Compound & Theory & Calculated excess of the least direct gap over the band gap in TASK [eV] \\
\hline
chalcopyrite CaGeN$_2$ & TASK & 0.00 \\
β-NaFeO2-type MgSiN$_2$ & TASK & 0.40 \\